DFT results

We ran optB88-vdW on H_i[0] in Ge2SiN4 (Cc) (pure-element reservoirs, 28-atom supercell) (remark: doubtful: it includes the strain energy of another functional's geometry) and found that its E_form is 2.29 eV. When Pb substituting for Bi in Cu2GaBi (P-6m2) (1 in 8) is calculated with PBEsol, the unit-cell edge length a is 4.053 Å, the c-axis length is 5.050 Å, the ⟨dNN⟩ (dopant site, 6-fold coordination) is 2.698 Å and the per-atom volume change ΔV/V0 is -0.311 %. We ran r²SCAN on a (001) slab of Hf2Au (I4/mmm) (17.3 Å thick film) and found that its vacuum work function is 4.15 eV. We ran PBEsol on a (001) slab of WGe (P213) (10.0 Å thick film) and found that its electronic density of states near the Fermi level (within about 0.2 eV) is 0.553 states/eV per atom.